Simulation summary

Crystal & Space group & Theory & Result \\
\hline
CuAgIn4 & I4/mcm, no. 140 & DFT (r2SCAN) & width of the hyperbolic frequency range 0.00 eV; avg. Im ε_inter for λ from 800 to 2500 nm 56 \\
Pt6CuSn & Fm-3m & DFT (r2SCAN) & DOS at E_F with SOC 0.85 per eV per atom \\
NiTeO4 & Imma, no. 74 & r2SCAN+U+rVV10 shifted to the HSE06 gap & refractive index n_a at 589 nm 2.01; index of refraction for b-polarized light (589 nm) 2.02; n (E ∥ c, λ = 589 nm) 1.83 \\
Ba4Ta2WO12 & R3m & r2SCAN shifted to the HSE06 gap & n_o(589 nm) 2.17; n (E ∥ c, λ = 589 nm) 2.08 \\
C24H32N2O4 & P-1, no. 2 & r2SCAN+rVV10 & electron effective mass m* 22.00 m₀ \\
Sc6Pt5Sn & P2/m, no. 10 & DFT (r2SCAN) & abs. cross section per particle volume (small sphere in water, 400–700 nm) 24 μm²/μm³; abs. cross section per particle volume (small sphere in water, 700–1350 nm) 6.8 μm²/μm³ \\
LaYAsS & R3m, no. 160 & r2SCAN+rVV10 & shear modulus 51.2 GPa; Young modulus 128 GPa; Poisson ratio 0.25; crystal density 5.57 g cm⁻³; incompressibility K 84.1 GPa; universal anisotropy factor A_U 1.1 \\
Th4UO10 & R-3m & r2SCAN+U & J_s 0.11 T \\
YCu4Al8Si & I4/mmm, no. 139 & DFT (r2SCAN) & bulk modulus 108 GPa \\
ZrNbAl2 & P4/mmm & DFT (r2SCAN) & R at λ = 450 nm 47 %; R at λ = 550 nm 45 %; R at λ = 633 nm 52 %; R at λ = 650 nm 55 % \\
Th6TcIn2 & P-62m, no. 189 & DFT (r2SCAN) & number of electrons in occupied 6d states per Th atom 2.9; occupied Th 6d band center relative to the Fermi level -1.58 eV; number of electrons in occupied 5f states per Th atom 0.4; occupied Th 5f band center relative to the Fermi level -1.03 eV; number of electrons in occupied 4d states per Tc atom 6.1; occupied Tc 4d band center relative to the Fermi level -1.95 eV \\
Y6TeSe3S2 & C2/m, no. 12 & DFT (r2SCAN) & average volume of yttrium atoms by Bader partitioning 16.2 Å^3; average volume of tellurium atoms by Bader partitioning 37.1 Å^3; average volume of selenium atoms by Bader partitioning 32.3 Å^3; average volume of sulfur atoms by Bader partitioning 28.0 Å^3 \\